1. surface-fluorinated α-Al2O3(0001), 15.3 F nm⁻², ligand transfer F* + HCl → Cl* + HF, which hands Cl to a top Al atom (originally bonded to 3 O and 3 F), 1.37 nm² cell: r²SCAN+rVV10 chlorine-aluminum distance in the transition-state geometry, for the bond that forms 2.30 Å, hydrogen-fluorine distance in the transition-state geometry, for the bond that forms 0.96 Å, hydrogen-chlorine distance in the transition-state geometry, for the bond that breaks 1.73 Å, fluorine-aluminum distance in the transition-state geometry, for the bond that breaks 3.06 Å, lower limit of the imaginary vibrational frequency at the transition state 144 cm-1
2. non-crystalline AlOF, ligand transfer F* + SiHCl(CH3)2 → Cl* + SiHF(CH3)2, which hands Cl to a top Al atom (originally bonded to 4 F and 2 O), 1.39 nm² cell: r²SCAN+rVV10 (remark: one site of one small amorphous model; the starting site has a lower form) chlorine-aluminum distance in the transition-state geometry, for the bond that forms 2.56 Å, silicon-fluorine distance in the transition-state geometry, for the bond that forms 2.01 Å, silicon-chlorine distance in the transition-state geometry, for the bond that breaks 2.38 Å, fluorine-aluminum distance in the transition-state geometry, for the bond that breaks 3.48 Å, lower limit of the imaginary vibrational frequency at the transition state 118 cm-1